Simulation summary

WMoSe3Te [P3m1] (-3.6% biaxial strain in the (0001) plane) was studied in r²SCAN+D3(BJ), where its strain component in the direction normal to (0001) equals 1.645 %.
tetragonal Ba<sub>2</sub>O<sub>6</sub>TaTi [P4/mmm, no. 123] (+2.4% uniaxial strain along [001]) was studied in GGA-PBEsol, where its computed band gap E<sub>g</sub> equals 0.0 eV.